* BaInGa intermetallic [No. 187]: r2SCAN Fermi-level DOS projected onto Ba 5d orbitals (per eV per Ba atom) 0.53, Fermi-level DOS projected onto In 5s orbitals (per eV per In atom) 0.006, Fermi-level DOS projected onto In 5p orbitals (per eV per In atom) 0.45, Fermi-level DOS projected onto Ga 4s orbitals (per eV per Ga atom) 0.006, Fermi-level DOS projected onto Ga 4p orbitals (per eV per Ga atom) 0.54